Simulation summary

| Formula | System | Method | Remark | Result |
|---|---|---|---|---|
| CCHCHCHC adsorbed on Al/Sc-terminated Al3Sc(111) | - | RPBE//rev-vdW-DF2 | the same calculation in rev-vdW-DF2 missed its lab check | E_form using CH4 gas and H2 gas as references 7.43 eV |
| chlorine-on-oxygen substitutional defect in amorphous indium-gallium-zinc oxide (In:Ga:Zn molar ratio of 1:3:6) | O site, d(O–Ga) = 1.82, 1.83 Å and d(O–Zn) = 1.98 Å in the pristine structure, EF = E_CBM, chemical potentials from ½Cl2 and ½O2 | HISS | a learned potential made the glass; not checked against measurements; one site in one model; the ion has left its site, so it's more like an interstitial near a neutral vacancy | charged-state formation energy (q = -1) 2.88 eV |
| SiHF2 surface species on a CoSi2(111) slab with silicon termination | - | optB88-vdW//rev-vdW-DF2 | the same calculation in rev-vdW-DF2 missed its lab check | ΔE_form with HF, SiH4 and H2 gases as the energy reference -3.39 eV |
| Ir(acetylacetonate)(CO) adsorbate on the Ir(211) slab | acac: acetylacetonate | optB88-vdW//rev-vdW-DF2 | the same calculation in rev-vdW-DF2 missed its lab check | energy of formation from Ir(s), CH4(g), H2O(g) and H2(g) 4.27 eV |
| tmm adsorbed on Ru(0001) precovered with 9.8 O per nm² | 1.02 nm² cell, tmm: trimethylenemethane | optB88-vdW//rev-vdW-DF2 | the same calculation in rev-vdW-DF2 missed its lab check on clean surfaces | E_form using CH4 gas and H2 gas as references 2.53 eV; adsorption energy difference from the bare surface (positive if weaker) 0.39 eV |
| HCO(ads) on Si-terminated TiSi2(111), C54 phase | - | optB88-vdW//rev-vdW-DF2 | the same calculation in rev-vdW-DF2 missed its lab check; some starts fell apart, so it may be short-lived | ΔE_form with CH4, H2O and H2 gases as the energy reference 1.23 eV |
| Ti(C2H5)(CH3)Cl2* on γ-TiAl(110) with Al termination | - | r2SCAN+rVV10//rev-vdW-DF2 | the same calculation in rev-vdW-DF2 missed its lab check; the slab's lower magnetic state isn't used | energy of formation from Ti(s), CH4(g), HCl(g) and H2(g) -2.76 eV |
| fluorine-on-oxygen substitutional defect in amorphous indium-gallium-zinc oxide (In:Ga:Zn molar ratio of 1:1:2) | originally four-coordinate O site, 1.90 Å to Ga, 2.08 Å to Zn, 2.09 Å to In, 2.25 Å to Zn, Fermi level at the bottom of the conduction band, ½F2 and ½O2 as references | HSE | a learned potential made the glass; not checked against measurements; one site in one model; includes a lasting rearrangement of the glass | charged-state formation energy (q = +1) -0.51 eV |
| fluorine-on-oxygen substitutional defect in InGaZnO4 (amorphous) | O site, d(O–Ga) = 1.83, 1.85 Å and d(O–Zn) = 1.96 Å in the pristine structure, EF = E_CBM, chemical potentials from ½F2 and ½O2 | HSE | a learned potential made the glass; not checked against measurements; one site in one model | charged-state formation energy (q = +1) -0.21 eV |
| one added water molecule (whole or as two hydroxyls) in amorphous In-Ga-Zn oxide (In:Ga:Zn = 4:1:1) | at a site beside a void where it rests at charge 0 as two hydroxyls, with O bonded to Zn at 2.08 Å, In at 2.26 Å, In at 2.26 Å, and O bonded to In at 2.09 Å, In at 2.17 Å, Fermi level at the conduction band minimum, against water vapour | HISS | a learned potential made the glass; not checked against measurements, and a related check on crystals missed; without dispersion; one site in one model | charged-state formation energy (q = 0) -1.16 eV |
| amorphous indium zinc oxide (In:Zn = 5:1 in atomic ratio) with interstitial oxygen | at a site where it rests at charge 0 as a peroxide ion, with O bonded to In at 2.24 Å, In at 2.26 Å, In at 2.48 Å, and O bonded to Zn at 1.99 Å, In at 2.16 Å, In at 2.47 Å, Fermi level at the conduction band minimum, against ½O2 | HSE06 (relaxed in HSE06) | a learned potential made the glass; not checked against measurements, and a related check on crystals missed; one site in one model; a lower form of another sort isn't counted | charged-state formation energy (q = -1) 0.47 eV |
| N on O's site in amorphous In-Ga-Zn oxide (In:Ga:Zn = 3:1:1) | at an O site originally bonded to Ga at 1.86 Å, Zn at 2.06 Å, In at 2.34 Å, In at 2.48 Å, Fermi level at the conduction band minimum, against ½N2 and ½O2 | r²SCAN | a learned potential made the glass; not checked against measurements, and a related check on crystals missed; a single hole may be bound too weakly; one site in one model | charged-state formation energy (q = 0) 4.57 eV |
| CH3CHCHC/TiSi(210) adsorption system (Si-terminated surface, crystal axes chosen so that b < c < a) | - | optB88-vdW//rev-vdW-DF2 | the same calculation in rev-vdW-DF2 missed its lab check | E_form using CH4 gas and H2 gas as references 3.41 eV |
| CH3C(C)CCH2 adsorbed on Ru/Si-terminated CsCl-type RuSi(110) | - | RPBE//rev-vdW-DF2 | the same calculation in rev-vdW-DF2 missed its lab check | E_form using CH4 gas and H2 gas as references 7.09 eV |
| Mo2N(001) slab (β phase, Mo/N termination) with MoNI2 adsorbed | - | optB88-vdW//rev-vdW-DF2 | the same calculation in rev-vdW-DF2 missed its lab check; some starts fell apart, so it may be short-lived | energy of formation from Mo(s), HI(g), NH3(g) and H2(g) -3.82 eV |
| interstitial H2 in amorphous In-Zn-O (In:Zn = 1:3) | mean for sites next to voids, Fermi energy at the conduction band edge, with respect to gaseous H2 | r²SCAN | a learned potential made the glass; not checked against measurements | defect formation energy ΔEf (charge state 0, H2 not dissociated) 0.33 eV |